{"formula": "Ba4Mg3Ag2", "sg": "C2/m", "xc": "r²SCAN", "states at the Fermi level [per eV per atom]": 0.76}
{"formula": "Li2Ce2O2TeSe", "sg": "P4mm", "xc": "r²SCAN", "energy above hull [meV/atom]": 11, "cohesive energy [eV/atom]": 5.23, "density [g/cm³]": 5.57, "formation energy with spin-orbit coupling [eV/atom]": -2.529}
{"formula": "Zr2Fe7", "sg": "C2/m", "xc": "r²SCAN", "nearest neighbours (Fe–Fe) [Å]": 2.43, "nearest neighbours (Zr–Fe) [Å]": 2.85}
{"formula": "Ba4AgZn3", "sg": "Pmm2", "xc": "r²SCAN", "elastic constant (C11) [GPa]": 29.1, "elastic constant (C12) [GPa]": 21.2, "elastic constant (C13) [GPa]": 18.3, "elastic constant (C22) [GPa]": 34.7, "elastic constant (C23) [GPa]": 13.0, "elastic constant (C33) [GPa]": 28.1}
{"formula": "Ba2Ag2SbP", "sg": "P-6m2", "xc": "r2SCAN+rVV10", "electron mass (in the ab plane) [m_e]": 0.25, "electron mass (along c) [m_e]": 1.2}
{"formula": "Y4PSe3", "sg": "Cmmm", "xc": "r²SCAN", "interband ε2 (0.5 eV)": 28, "interband ε2 (0.75 eV)": 22, "interband ε2 (1 eV)": 22, "interband ε2 (1.25 eV)": 9.9, "interband ε2 (1.5 eV)": 5.1, "interband ε2 (2 eV)": 2.7}
{"formula": "FrLi3S2", "sg": "C2/m", "xc": "r²SCAN", "electrons per atom (filled shells, S 3p)": 5.4, "band centre from the valence band top (filled shells, S 3p) [eV]": -1.12}
{"formula": "C19H19NS", "sg": "P21", "xc": "HSE", "calculated least direct gap [eV]": 4.03, "calculated band gap with spin-orbit coupling [eV]": 3.95}